Simulation summary

compound, system, functional, remark, C_Q (e²qQ/h) of ⁶⁷Zn [MHz]
amorphous InGaZnO4, "Zn atom (bonded to 5 O; to 4 O without the defect; 3.77 Å from the defect) at an O vacancy (charge +2; the missing O was bonded to 1 In, 1 Ga and 1 Zn; nearest metals In at 2.1 Å, Ga at 2.3 Å, Zn at 2.4 Å, In at 3.0 Å and In at 3.4 Å)", HSE06 on r2SCAN geometries, such values missed their lab check; a learned potential made the glass, 33.3